First-principles data

Crystal	System	Method	Remark	log10(r/s⁻¹) for barrier crossing per vacant site from the gas at 1 Torr and 25 °C	log10(r/s⁻¹) for barrier crossing per vacant site from the gas at 1 Torr and 250 °C	log10(r/s⁻¹) for barrier crossing per vacant site from the gas at 1 Torr and 600 °C	Decadic logarithm of the barrier-crossing rate constant in s⁻¹ from the adsorbed state at 25 °C	Decadic logarithm of the barrier-crossing rate constant in s⁻¹ from the adsorbed state at 250 °C	Decadic logarithm of the barrier-crossing rate constant in s⁻¹ from the adsorbed state at 600 °C
a-SiO$_{2}$ with a surface fluorine concentration of 4.1 at./nm²	etch step (*O)SiF3 + ClF3(g) → *OClF2 + SiF4(g) (ClF3 breaking the last Si-O back bond; once the site has reacted with 2 HF), at the Si that starts bonded to F at 1.56, F at 1.57, F at 1.57 and O at 1.60 Å, whose 1.60 Å bond breaks, 1.45 nm² cell	transition-state theory on HSE06-D3(BJ)//r2SCAN+rVV10	r2SCAN+rVV10 missed its lab check on barriers; a lower path may exist; one patch of a glass that a learned potential made; one site of one small amorphous model; the surface is metastable, as it has a lower form	-19.0	-11.1	-6.6	-12.8	-2.8	2.5